Simulation summary

* IrNi3Si8 (space group P4/mmm, No. 123): MACE-MPA-0 (machine-learned potential) enthalpy of formation -0.39 eV/atom